Relaxed structures from a DFT study of a Ge vacancy near the interface of HfO2 on Ge(001)

They can include metastable forms and reference structures, such as a clean host or a free molecule. Learned potentials proposed many of the starting structures, and made any amorphous part.

A periodic cell (Ge87H4Hf37O86, charge -2), relaxed in HSE06:
214
Lattice="11.3521 0 0 0 11.3521 0 -0.0988 -0.4446 27.7928" pbc="T T T"
Ge 0.382 2.398 0.516
Ge 8.18 5.484 0.544
Ge 5.888 7.902 0.488
Ge 11.138 8.714 0.535
Ge 2.683 0.002 0.627
Ge 3.307 4.972 0.639
Ge 5.125 3.203 0.68
Ge 8.835 11.232 0.717
Ge 9.839 6.975 1.735
Ge 7.102 9.742 1.734
Ge 4.225 1.334 1.959
Ge 1.484 4.057 1.963
Ge 4.232 6.851 1.954
Ge 1.346 9.865 2.033
Ge 10.118 1.359 2.111
Ge 6.955 4.062 2.066
Ge 11.32 5.568 3.203
Ge 5.697 11.191 3.23
Ge 2.817 8.367 3.31
Ge 8.5 8.381 3.29
Ge 8.518 2.715 3.394
Ge 2.807 2.648 3.476
Ge 5.665 5.569 3.497
Ge 0.044 11.236 3.57
Ge 7.096 1.231 4.738
Ge 1.388 6.938 4.713
Ge 4.267 9.81 4.721
Ge 4.229 4.108 4.846
Ge 9.938 4.2 4.756
Ge 7.109 7.026 4.825
Ge 9.887 9.772 4.808
Ge 1.448 1.302 4.963
Ge 5.693 2.675 6.189
Ge -0.016 2.785 6.245
Ge 2.798 5.556 6.199
Ge 8.548 5.609 6.227
Ge -0.002 8.357 6.176
Ge 5.663 8.433 6.216
Ge 8.48 11.212 6.212
Ge 2.904 11.203 6.264
Ge 9.897 1.32 7.606
Ge 7.086 4.158 7.587
Ge 4.213 6.996 7.612
Ge 1.423 9.768 7.612
Ge 4.314 1.289 7.685
Ge 1.415 4.183 7.688
Ge 9.974 7.001 7.689
Ge 7.076 9.839 7.671
Ge -0.009 -0.125 8.981
Ge 8.507 2.773 9.023
Ge 5.65 5.571 9.011
Ge 2.876 2.746 9.056
Ge 0.065 5.633 9.148
Ge 2.811 8.382 9.089
Ge 8.529 8.441 9.068
Ge 5.687 -0.13 9.151
Ge 1.434 1.26 10.383
Ge 7.009 7.079 10.414
Ge 7.146 1.357 10.485
Ge 4.2 4.243 10.514
Ge 9.951 4.167 10.453
Ge 4.243 9.758 10.535
Ge 9.979 9.853 10.507
Ge 1.493 7.007 10.667
Ge 0.055 2.701 11.788
Ge 5.65 2.763 11.845
Ge 8.472 5.663 11.766
Ge 8.62 0.01 11.916
Ge 2.716 11.146 11.882
Ge 5.48 8.199 12.038
Ge 0.087 8.549 12.04
Ge 3.09 5.766 12.185
Ge 6.974 9.982 13.034
Ge 4.108 1.35 13.141
Ge 1.364 4.214 13.183
Ge 7.089 4.229 13.207
Ge 9.883 7.059 13.267
Ge 10.079 1.4 13.383
Ge 1.69 9.671 13.661
Ge 5.491 6.063 14.103
Ge 10.834 5.151 14.431
Ge 5.531 -0.042 14.481
Ge 9.097 3.373 14.546
Ge 8.19 8.462 14.465
Ge 2.623 2.645 14.601
O 6.861 7.22 14.677
Ge 0.367 0.204 14.977
O 4.572 10.192 15.416
H 6.345 0.865 15.456
Ge 3.82 7.423 15.525
O 1.581 1.478 15.63
O 3.7 3.32 15.784
O 5.621 5.417 15.897
H 11.26 5.423 15.864
O 8.918 2.949 16.322
O 2.995 5.976 16.317
O 2.615 8.488 16.342
O 8.104 8.745 16.265
O 10.791 -0.04 16.506
O 8.442 5.843 16.662
Hf 6.742 7.028 16.756
O 4.959 7.985 16.919
O 11.263 8.117 17.1
O 7.962 0.435 17.244
Hf 3.988 9.904 17.324
O 4.238 0.695 17.392
O 5.84 3.088 17.402
Hf 4.093 4.479 17.355
Hf 7.619 4.115 17.477
O 2.018 10.649 17.513
Hf 1.653 7.082 17.566
Hf 6.171 1.147 17.885
Hf 2.329 1.287 17.885
O 2.24 3.342 17.915
O 0.173 5.724 17.917
Hf 9.772 1.565 17.952
Hf 8.084 9.905 18.105
Hf 0.139 9.984 18.147
Hf 9.786 6.921 18.182
O 6.026 10.276 18.154
O 5.959 5.587 18.304
O 7.671 7.659 18.501
O 0.436 1.155 18.663
O 8.072 2.529 18.814
O 10.477 3.385 18.819
O 2.817 5.686 18.773
O 9.662 -0.192 18.889
O 9.775 8.889 18.876
O 8.435 5.12 19.001
O 1.627 8.386 19.041
Hf 0.915 4.25 19.131
O 3.889 9.791 19.447
O 5.703 0.977 19.8
O 4.239 3.734 19.813
O 2.804 1.102 19.862
Hf 6.86 6.371 19.921
O 10.21 6.602 20.049
O 7.667 10.198 20.106
O 0.395 10.349 20.139
Hf 9.098 3.733 20.446
Hf 5.644 10.225 20.438
O 6.025 8.132 20.501
O 1.237 2.964 20.717
Hf 3.388 5.431 20.742
O 1.272 5.482 20.844
Hf 2.408 9.105 20.767
Hf 0.837 0.955 20.885
O 10.129 1.688 20.881
Hf 4.4 2.077 20.878
Hf 9.545 10.272 20.91
O 7.854 5.247 21.272
O 3.361 7.358 21.274
O 5.37 5.757 21.391
O 10.479 4.451 21.707
Hf 10.893 6.699 21.869
O 9.466 8.53 21.91
O 4.197 9.559 21.955
O 1.962 10.824 22.023
O 8.089 2.943 22.108
O 0.874 8.282 22.06
O 5.413 0.305 22.206
Hf 5.172 7.732 22.35
O 10.821 -0.265 22.384
O 8.347 0.031 22.4
O 3.182 1.732 22.448
O 5.302 3.106 22.525
Hf 0.952 3.988 22.498
O 2.995 4.394 22.452
Hf 6.758 4.455 22.747
Hf 9.512 1.633 22.816
O 6.733 9.145 22.847
O 0.341 2.018 23.094
Hf 3.627 -0.14 23.282
O 6.743 6.64 23.309
O 9.514 6.414 23.383
Hf 0.627 9.761 23.422
O 0.725 5.794 23.466
Hf 6.76 -0.288 23.746
Hf 8.38 8.168 23.684
Hf 3.719 3.213 23.923
O 2.521 9.691 24.174
O 4.613 7.491 24.295
O 9.631 3.377 24.45
O 10.386 8.929 24.451
O 1.714 3.659 24.564
O 7.248 1.483 24.715
O 7.352 4.598 24.673
O 4.983 10.509 24.653
O 9.823 0.933 24.779
O 2.897 1.37 24.837
O 4.804 4.693 24.754
O 8.091 9.919 24.892
O 0.484 -0.349 25.146
Hf 0.895 1.662 25.054
Hf 9.298 5.356 25.063
Hf 6.048 6.26 25.24
Hf 1.411 5.686 25.408
O 8.07 7.013 25.456
Hf 3.646 8.8 25.578
O 2.193 7.458 25.74
Hf 9.868 10.461 25.651
Hf 8.66 2.264 25.821
O 10.966 5.698 26.111
O 5.226 7.752 26.647
O 11.058 2.317 26.674
O 2.546 4.831 26.868
O 8.653 0.44 27.036
O 8.635 4.083 26.952
H 0.393 7.889 27.036
H 5.514 2.366 27.064
O 3.325 9.923 27.213
O 6.719 6.013 27.61
O 9.94 9.634 27.64
O 1.502 0.791 27.663

A periodic cell (Ge87H4Hf37O86, charge -4), relaxed in HSE06:
214
Lattice="11.3521 0 0 0 11.3521 0 -0.0988 -0.4446 27.7928" pbc="T T T"
Ge 0.365 2.401 0.501
Ge 8.165 5.493 0.531
Ge 5.872 7.917 0.485
Ge 11.124 8.729 0.517
Ge 2.665 0.008 0.638
Ge 3.288 4.984 0.611
Ge 5.111 3.214 0.657
Ge 8.827 11.241 0.7
Ge 9.833 6.984 1.72
Ge 7.099 9.751 1.725
Ge 4.223 1.346 1.949
Ge 1.478 4.061 1.946
Ge 4.217 6.856 1.939
Ge 1.328 9.867 2.032
Ge 10.111 1.362 2.1
Ge 6.945 4.065 2.05
Ge 11.321 5.577 3.191
Ge 5.697 11.202 3.224
Ge 2.812 8.375 3.303
Ge 8.498 8.388 3.281
Ge 8.518 2.723 3.384
Ge 2.808 2.661 3.468
Ge 5.657 5.576 3.478
Ge 0.04 11.247 3.568
Ge 7.105 1.234 4.734
Ge 9.947 4.205 4.746
Ge 1.39 6.945 4.711
Ge 4.265 9.82 4.714
Ge 4.238 4.117 4.84
Ge 7.103 7.027 4.811
Ge 9.889 9.777 4.803
Ge 1.454 1.311 4.955
Ge 5.712 2.686 6.183
Ge 0.003 2.794 6.245
Ge 2.817 5.571 6.196
Ge 8.554 5.614 6.209
Ge 0.001 8.366 6.177
Ge 5.665 8.437 6.205
Ge 8.49 11.213 6.215
Ge 2.911 11.22 6.264
Ge 9.922 1.319 7.605
Ge 7.119 4.155 7.589
Ge 4.228 7.01 7.622
Ge 1.434 9.778 7.61
Ge 4.342 1.302 7.681
Ge 1.451 4.189 7.684
Ge 9.97 7 7.68
Ge 7.087 9.824 7.667
Ge 0.005 -0.122 8.994
Ge 8.542 2.763 9.035
Ge 5.688 5.583 9.005
Ge 5.707 -0.136 9.135
Ge 2.938 2.778 9.067
Ge 0.091 5.651 9.112
Ge 2.818 8.403 9.095
Ge 8.528 8.426 9.083
Ge 1.485 1.278 10.356
Ge 9.998 4.189 10.433
Ge 7.165 1.331 10.481
Ge 4.268 4.288 10.548
Ge 7.009 7.072 10.469
Ge 4.279 9.77 10.536
Ge 9.971 9.848 10.518
Ge 1.498 6.999 10.653
Ge 0.154 2.737 11.763
Ge 5.758 2.788 11.829
Ge 8.523 5.638 11.763
Ge 2.756 -0.176 11.873
Ge 8.633 -0.015 11.956
Ge 0.118 8.571 12.025
Ge 5.401 8.163 12.085
Ge 3.207 5.914 12.185
Ge 4.181 1.395 13.102
Ge 1.51 4.253 13.148
Ge 6.985 9.908 13.092
Ge 7.357 4.071 13.24
Ge 10.289 1.293 13.334
Ge 9.934 7.033 13.257
Ge 1.809 9.62 13.651
Ge 5.703 5.553 14.298
Ge 10.945 5.118 14.38
Ge 5.558 -0.008 14.47
Ge 9.343 3.226 14.456
Ge 8.18 8.317 14.503
Ge 2.735 2.686 14.624
O 6.876 7.064 14.746
Ge 0.519 0.148 14.964
Ge 3.827 7.552 15.352
O 4.457 10.36 15.406
H 6.35 0.904 15.462
O 1.67 1.497 15.633
H -0.002 5.407 15.817
O 3.762 3.348 15.86
O 6.048 5.116 16.149
O 9.012 2.853 16.251
O 8.174 8.638 16.319
O 3.191 6.029 16.412
O 2.659 8.527 16.446
O 10.872 -0.051 16.471
O 8.57 5.84 16.827
Hf 6.695 7.005 16.844
O 5.083 8.141 16.756
O 11.28 8.153 17.067
O 7.97 0.325 17.177
Hf 7.621 4.021 17.26
Hf 4.017 9.941 17.314
O 4.269 0.732 17.476
Hf 4.082 4.492 17.515
Hf 1.731 7.079 17.546
O 5.822 3.071 17.572
O 2.027 10.692 17.559
O 0.189 5.766 17.85
Hf 2.347 1.327 17.859
Hf 9.778 1.541 17.904
O 2.198 3.38 17.944
Hf 6.247 1.137 17.955
Hf 9.834 6.959 18.091
Hf 8.086 9.858 18.101
Hf 0.163 9.972 18.1
O 6.038 10.273 18.207
O 5.499 5.925 18.424
O 7.661 7.611 18.561
O 0.43 1.252 18.66
O 8.074 2.344 18.712
O 9.703 -0.254 18.815
O 10.36 3.476 18.784
O 2.682 5.674 18.838
O 7.82 4.817 19.031
O 9.811 8.837 18.975
Hf 0.837 4.29 19.123
O 1.592 8.356 19.052
O 3.874 9.803 19.461
O 4.19 3.777 19.834
O 5.706 0.979 19.861
O 2.786 1.147 19.873
O 10.019 6.264 19.949
Hf 6.712 6.369 19.93
O 7.68 10.217 20.103
O 0.441 10.38 20.098
Hf 9.003 3.821 20.382
O 5.983 8.171 20.544
Hf 5.633 10.234 20.455
O 1.191 3.011 20.715
Hf 2.366 9.143 20.74
Hf 0.818 0.988 20.847
O 10.102 1.657 20.832
Hf 3.316 5.467 20.773
Hf 4.375 2.097 20.877
O 1.169 5.519 20.871
Hf 9.561 10.235 20.854
O 7.838 5.361 21.322
O 3.306 7.389 21.292
O 5.295 5.773 21.468
O 10.39 4.414 21.756
Hf 10.786 6.653 21.788
O 9.408 8.477 21.848
O 8.024 2.965 22.032
O 0.775 8.278 22.004
O 4.154 9.589 21.966
O 1.92 10.845 22.03
O 5.373 0.331 22.248
O 10.775 -0.299 22.353
O 8.299 0.048 22.412
O 3.154 1.757 22.448
Hf 5.117 7.767 22.371
O 5.256 3.146 22.528
Hf 0.874 4.001 22.502
O 2.925 4.432 22.473
Hf 9.463 1.651 22.741
Hf 6.728 4.497 22.729
O 6.689 9.175 22.853
O 0.296 2.012 23.065
Hf 3.583 -0.124 23.284
O 6.698 6.682 23.334
O 9.476 6.43 23.372
Hf 0.586 9.742 23.388
O 0.637 5.816 23.459
Hf 8.34 8.178 23.666
Hf 6.721 -0.268 23.754
Hf 3.674 3.24 23.916
O 2.475 9.686 24.165
O 4.557 7.491 24.31
O 9.586 3.394 24.427
O 10.331 8.942 24.42
O 1.647 3.67 24.558
O 9.766 0.949 24.733
O 7.171 1.503 24.745
O 7.314 4.619 24.661
O 4.929 10.505 24.666
O 2.848 1.389 24.832
O 4.755 4.706 24.782
O 8.046 9.922 24.897
Hf 0.845 1.667 25.021
Hf 9.265 5.372 25.046
O 0.438 -0.341 25.117
Hf 6.011 6.272 25.245
Hf 1.36 5.704 25.388
O 8.046 7.026 25.452
Hf 3.608 8.818 25.574
Hf 9.829 10.482 25.62
O 2.144 7.472 25.733
Hf 8.623 2.275 25.794
O 10.924 5.715 26.113
O 5.2 7.771 26.647
O 11.033 2.31 26.657
O 8.608 4.091 26.935
O 2.498 4.848 26.852
O 8.638 0.454 27.021
H 5.503 2.371 27.044
H 0.392 7.908 27.024
O 3.298 9.926 27.22
O 6.7 6.025 27.602
O 9.927 9.647 27.613
O 1.482 0.787 27.665

A periodic cell (Ge87H4Hf37O86, charge -4), relaxed in HSE06:
214
Lattice="11.3521 0 0 0 11.3521 0 -0.0988 -0.4446 27.7928" pbc="T T T"
Ge 0.363 2.397 0.499
Ge 8.161 5.492 0.528
Ge 5.867 7.917 0.487
Ge 11.119 8.727 0.507
Ge 2.664 0.006 0.64
Ge 3.283 4.984 0.627
Ge 5.103 3.209 0.656
Ge 8.824 11.236 0.694
Ge 9.832 6.979 1.714
Ge 7.097 9.746 1.726
Ge 4.218 6.851 1.946
Ge 4.22 1.341 1.954
Ge 1.474 4.051 1.954
Ge 6.941 4.059 2.046
Ge 1.322 9.861 2.027
Ge 10.108 1.354 2.096
Ge 11.315 5.568 3.189
Ge 5.692 11.191 3.224
Ge 2.805 8.368 3.3
Ge 8.495 8.379 3.279
Ge 8.512 2.713 3.377
Ge 2.803 2.65 3.474
Ge 5.655 5.566 3.479
Ge 0.033 11.237 3.565
Ge 7.103 1.222 4.73
Ge 9.94 4.193 4.743
Ge 1.387 6.933 4.707
Ge 4.258 9.809 4.714
Ge 4.236 4.106 4.841
Ge 7.1 7.016 4.808
Ge 9.885 9.765 4.802
Ge 1.446 1.297 4.955
Ge 5.709 2.669 6.181
Ge -0.006 2.779 6.243
Ge 2.81 5.556 6.194
Ge 8.545 5.598 6.205
Ge -0.001 8.352 6.171
Ge 5.657 8.422 6.202
Ge 8.484 11.2 6.213
Ge 2.902 11.207 6.263
Ge 9.915 1.304 7.607
Ge 7.117 4.133 7.588
Ge 4.221 6.992 7.621
Ge 1.428 9.762 7.609
Ge 4.331 1.291 7.677
Ge 1.443 4.172 7.682
Ge 9.966 6.983 7.667
Ge 7.075 9.812 7.66
Ge 0 -0.139 8.994
Ge 8.539 2.745 9.043
Ge 5.677 5.552 8.998
Ge 2.928 2.763 9.071
Ge 0.074 5.627 9.104
Ge 2.808 8.384 9.093
Ge 8.524 8.408 9.061
Ge 5.691 11.201 9.127
Ge 1.481 1.256 10.361
Ge 10.004 4.162 10.448
Ge 7.02 7.036 10.435
Ge 7.14 1.318 10.474
Ge 4.274 9.75 10.533
Ge 9.951 9.831 10.504
Ge 4.255 4.269 10.556
Ge 1.48 6.973 10.639
Ge 0.167 2.714 11.786
Ge 5.744 2.77 11.841
Ge 8.508 5.606 11.762
Ge 8.602 -0.036 11.934
Ge 2.748 11.152 11.879
Ge 5.414 8.116 12.04
Ge 0.076 8.522 11.999
Ge 3.198 5.914 12.181
Ge 4.174 1.371 13.125
Ge 6.99 9.842 13.067
Ge 1.524 4.246 13.182
Ge 10.226 1.281 13.313
Ge 7.298 4.091 13.262
Ge 9.918 6.991 13.258
Ge 1.712 9.603 13.606
Ge 5.641 5.6 14.332
Ge 5.544 -0.092 14.438
Ge 9.297 3.213 14.448
Ge 10.927 5.079 14.386
Ge 8.195 8.29 14.521
Ge 2.695 2.625 14.664
O 6.858 7.069 14.761
Ge 0.422 0.093 14.909
Ge 4.056 8.292 15.126
O 4.367 10.255 15.341
H 6.336 0.716 15.494
O 1.563 1.431 15.557
H -0.054 5.353 15.832
O 6.02 5.11 16.148
O 9.012 2.839 16.247
O 3.548 2.987 16.157
O 8.236 8.617 16.325
O 10.855 -0.119 16.444
O 3.103 5.835 16.419
O 2.795 8.567 16.462
O 5.221 8.32 16.735
O 8.568 5.841 16.827
Hf 6.671 7.003 16.865
O -0.003 8.175 17.016
O 7.992 0.318 17.177
Hf 7.614 4.016 17.243
O 4.331 0.694 17.456
O 5.847 3.046 17.539
Hf 1.829 7.063 17.451
Hf 4.045 9.995 17.492
Hf 3.994 4.526 17.567
O 2.081 10.768 17.573
Hf 2.41 1.457 17.713
O 0.231 5.798 17.77
Hf 9.804 1.535 17.908
Hf 6.302 1.145 17.997
Hf 9.885 6.978 18.029
O 2.103 3.455 18.09
Hf 8.122 9.848 18.11
Hf 0.234 9.97 18.072
O 6.081 10.305 18.284
O 5.47 5.992 18.411
O 0.468 1.252 18.589
O 7.678 7.613 18.565
O 8.095 2.335 18.726
O 9.735 -0.266 18.802
O 10.35 3.484 18.784
O 2.689 5.758 18.892
O 7.753 4.799 19.027
O 1.679 8.402 18.99
O 9.861 8.819 18.955
Hf 0.75 4.416 19.193
O 3.914 9.859 19.537
O 2.819 1.23 19.785
O 4.214 3.821 19.845
O 5.737 1.006 19.898
O 10.101 6.196 19.881
Hf 6.703 6.392 19.923
O 7.742 10.215 20.122
O 0.455 10.374 20.087
Hf 8.988 3.844 20.355
O 5.983 8.189 20.542
Hf 5.712 10.262 20.538
Hf 0.896 1.022 20.729
O 1.187 3.048 20.731
Hf 2.361 9.135 20.743
O 10.153 1.604 20.806
Hf 3.323 5.483 20.803
Hf 9.63 10.242 20.839
Hf 4.38 2.127 20.864
O 1.179 5.569 20.934
O 7.868 5.406 21.305
O 3.316 7.403 21.317
O 5.309 5.789 21.474
O 10.399 4.409 21.735
Hf 10.781 6.651 21.782
O 9.423 8.463 21.827
O 8.044 2.981 22.006
O 0.775 8.284 21.999
O 4.16 9.597 21.997
O 1.93 10.864 22
O 5.388 0.345 22.268
O 10.761 -0.32 22.387
O 8.287 0.089 22.427
O 3.164 1.768 22.43
Hf 5.125 7.787 22.377
O 5.271 3.178 22.53
Hf 0.875 4.002 22.53
O 2.924 4.443 22.498
Hf 9.5 1.652 22.713
Hf 6.756 4.518 22.709
O 6.698 9.214 22.807
O 0.295 2.03 23.113
Hf 3.587 -0.116 23.273
O 6.709 6.71 23.331
O 9.469 6.431 23.364
Hf 0.586 9.75 23.391
O 0.604 5.813 23.481
Hf 8.344 8.185 23.644
Hf 6.73 -0.241 23.777
Hf 3.697 3.253 23.923
O 2.47 9.718 24.174
O 4.567 7.502 24.314
O 9.565 3.404 24.423
O 10.333 8.943 24.419
O 1.667 3.684 24.584
O 7.307 4.637 24.645
O 9.71 0.945 24.718
O 4.93 10.5 24.668
O 2.875 1.403 24.83
O 7.103 1.522 24.798
O 4.745 4.718 24.82
O 8.036 9.912 24.892
Hf 0.878 1.678 25.037
Hf 9.269 5.381 25.046
O 0.423 -0.319 25.119
Hf 6.016 6.283 25.246
Hf 1.356 5.715 25.401
O 8.05 7.033 25.449
Hf 3.616 8.836 25.567
Hf 9.819 10.49 25.61
O 2.146 7.486 25.716
Hf 8.601 2.279 25.782
O 10.918 5.725 26.128
O 11.037 2.311 26.657
O 5.199 7.777 26.652
O 8.599 4.095 26.93
O 2.476 4.876 26.885
O 8.633 0.452 27.022
H 5.49 2.361 27.044
H 0.395 7.913 27.017
O 3.303 9.925 27.226
O 6.699 6.03 27.604
O 9.921 9.643 27.608
O 1.491 0.792 27.663

A periodic cell (Ge87H4Hf37O86), relaxed in HSE06:
214
Lattice="11.3521 0 0 0 11.3521 0 -0.0988 -0.4446 27.7928" pbc="T T T"
Ge 0.356 2.458 0.491
Ge 8.165 5.534 0.525
Ge 5.871 7.954 0.504
Ge 11.094 8.782 0.488
Ge 2.663 0.078 0.607
Ge 5.096 3.249 0.677
Ge 3.288 5.023 0.664
Ge 8.804 11.29 0.683
Ge 9.813 7.027 1.711
Ge 7.082 9.792 1.73
Ge 4.2 1.384 1.961
Ge 1.452 4.099 1.962
Ge 6.932 4.109 2.046
Ge 4.209 6.898 1.96
Ge 1.311 9.921 1.991
Ge 10.096 1.393 2.086
Ge 11.276 5.604 3.188
Ge 5.662 11.222 3.224
Ge 2.776 8.414 3.29
Ge 8.469 8.412 3.277
Ge 8.488 2.745 3.368
Ge 2.764 2.675 3.471
Ge 5.629 5.596 3.485
Ge 0.006 11.259 3.547
Ge 7.072 1.255 4.722
Ge 9.902 4.215 4.742
Ge 1.343 6.974 4.691
Ge 4.238 9.834 4.716
Ge 4.193 4.134 4.829
Ge 7.067 7.048 4.803
Ge 9.856 9.792 4.792
Ge 1.407 1.316 4.947
Ge 5.655 2.692 6.16
Ge 11.286 2.779 6.234
Ge 2.745 5.574 6.169
Ge 8.484 5.612 6.193
Ge 5.633 8.442 6.213
Ge 11.304 8.374 6.168
Ge 2.852 11.206 6.246
Ge 8.45 11.222 6.198
Ge 4.276 1.301 7.636
Ge 9.868 1.298 7.615
Ge 7.055 4.148 7.575
Ge 4.151 7.006 7.584
Ge 9.893 6.998 7.646
Ge 1.374 9.776 7.606
Ge 1.369 4.186 7.653
Ge 7.065 9.84 7.669
Ge -0.022 -0.123 9.015
Ge 2.802 2.711 9.011
Ge 8.465 2.742 9.015
Ge 5.585 5.568 8.959
Ge 5.64 -0.126 9.087
Ge 11.292 5.591 9.071
Ge 2.761 8.389 9.072
Ge 8.524 8.443 9.096
Ge 1.461 1.22 10.425
Ge 4.21 4.149 10.429
Ge 6.976 7.016 10.37
Ge 7.088 1.322 10.454
Ge 9.897 4.128 10.459
Ge 1.299 7.013 10.541
Ge 4.105 9.891 10.471
Ge 10.007 9.828 10.584
Ge 8.382 5.588 11.742
Ge 0.032 2.639 11.791
Ge 5.589 2.681 11.832
Ge 2.69 5.497 11.835
Ge 5.557 8.446 11.791
Ge 8.576 -0.04 11.891
Ge 2.503 10.977 12.016
Ge 0.028 8.408 12.187
Ge 4.071 1.225 13.092
Ge 6.989 9.956 13.119
Ge 7.108 4.07 13.151
Ge 3.979 7.07 13.163
Ge 1.29 4.106 13.307
Ge 9.741 6.914 13.303
Ge 10.102 1.246 13.38
O 2.911 8.178 14.035
Ge 5.682 5.666 14.356
Ge 1.388 9.03 14.384
Ge 5.541 -0.045 14.527
Ge 9.029 3.202 14.499
Ge 10.708 5.017 14.468
Ge 8.046 8.301 14.517
Ge 2.675 2.525 14.623
O 6.601 7.206 14.776
Ge 0.395 0.029 14.995
H 6.439 0.842 15.456
O 1.554 1.359 15.544
O 4.604 10.195 15.469
H 11.102 5.291 15.909
O 3.546 2.855 16.113
O 5.775 5.225 16.098
O 1.155 8.334 16.052
O 8.56 3.025 16.2
O 7.841 8.791 16.23
O 3.094 5.633 16.307
O 10.931 11.04 16.514
O 8.338 5.964 16.677
Hf 6.448 7.18 16.907
O 4.652 7.982 17.202
Hf 2.025 6.931 17.315
Hf 7.463 4.198 17.39
Hf 4.294 9.971 17.434
O 2.291 10.674 17.353
O 8.321 0.438 17.53
O 4.461 0.749 17.504
O 5.787 3.061 17.546
Hf 4.04 4.374 17.528
Hf 2.542 1.365 17.622
O 0.298 5.943 17.821
O 10.164 8.556 17.861
Hf 6.416 1.159 18.013
Hf 0.481 9.908 18.041
O 6.273 10.332 17.954
O 2.188 3.355 18.076
Hf 8.336 9.791 18.058
Hf 9.694 6.642 18.168
O 5.843 5.715 18.424
Hf 9.866 1.435 18.544
O 0.584 1.133 18.611
O 7.719 7.712 18.563
O 2.825 5.665 18.846
O 1.875 8.355 18.764
O 8 2.606 18.854
O 10.455 3.495 18.869
O 8.332 5.149 18.98
O 9.996 10.719 19.089
Hf 0.88 4.346 19.183
O 4.117 9.915 19.566
O 2.989 1.181 19.735
O 5.874 0.928 19.901
O 4.299 3.762 19.859
O 1.015 10.351 19.928
Hf 6.851 6.432 19.983
O 7.741 10.154 20.03
O 10.165 6.504 20.11
Hf 8.951 3.784 20.429
O 9.813 1.537 20.593
O 6.043 8.155 20.561
Hf 1.238 0.919 20.697
O 1.218 2.969 20.715
Hf 2.552 9.146 20.659
Hf 5.8 10.251 20.689
Hf 3.418 5.432 20.791
Hf 4.511 2.078 20.878
O 1.176 5.502 20.918
Hf 9.382 10.549 21.126
O 7.864 5.316 21.322
O 3.385 7.354 21.273
O 5.375 5.771 21.472
O 10.382 3.928 21.849
Hf 10.978 6.849 21.884
O 9.516 8.698 21.906
O 0.915 8.387 22.023
O 2.092 10.837 22.009
O 7.977 2.978 22.107
O 4.216 9.56 22.051
O 10.979 -0.07 22.22
O 5.43 0.368 22.296
O 3.16 1.761 22.366
Hf 5.154 7.759 22.394
O 8.314 0.245 22.464
O 5.311 3.136 22.525
Hf 0.958 3.967 22.543
O 2.99 4.429 22.469
O 6.763 9.316 22.722
Hf 9.651 1.933 22.796
Hf 6.733 4.516 22.787
Hf 3.65 -0.082 23.325
O 0.359 2.113 23.329
O 9.543 6.514 23.328
O 6.784 6.775 23.327
Hf 0.648 9.912 23.363
O 0.642 5.777 23.461
Hf 8.378 8.25 23.644
Hf 6.764 -0.161 23.874
Hf 3.796 3.276 23.918
O 4.627 7.541 24.328
O 2.469 9.837 24.26
O 9.523 3.425 24.422
O 10.389 9.088 24.382
O 9.489 0.974 24.647
O 1.818 3.735 24.612
O 7.365 4.693 24.697
O 4.873 4.78 24.677
O 5 10.494 24.681
O 3.07 1.447 24.842
O 6.91 1.61 24.907
O 8.037 9.932 24.905
Hf 9.329 5.431 25.024
O 0.387 -0.145 25.071
Hf 1.085 1.758 25.197
Hf 6.095 6.354 25.274
Hf 1.424 5.737 25.419
O 8.124 7.084 25.44
Hf 3.648 8.866 25.589
Hf 9.825 10.592 25.602
O 2.189 7.513 25.689
Hf 8.486 2.338 25.79
O 10.971 5.74 26.107
O 11.066 2.384 26.641
O 5.219 7.825 26.665
O 8.627 4.136 26.94
O 2.541 4.92 26.894
O 8.62 0.527 27.016
H 0.335 7.95 26.984
H 5.458 2.406 27.055
O 3.312 9.975 27.219
O 1.534 0.903 27.58
O 6.71 6.078 27.584
O 9.911 9.715 27.59
